## SnSe₂O₆ in P2₁/c
revTPSS results
theoretical electronic band gap: 3.61 eV

## Ti₄Fe in I4/m, (001) biaxial strain, ε = +1.6%
HSE06 hybrid DFT results
theoretical electronic band gap: 0.00 eV

## CaS₂ in Immm
MACE-MPA-0 (machine-learned potential) results
incompressibility: 46 GPa

## MgSnSe2 in P-3m1
vdW-DF-cx results
formation energy per atom: -0.88 eV per atom